Computed values

CoMoTi2 (No. 225)
functional: r²SCAN
R at λ = 450 nm: 60 %
R at λ = 550 nm: 58 %
R at λ = 633 nm: 56 %
R at λ = 650 nm: 56 %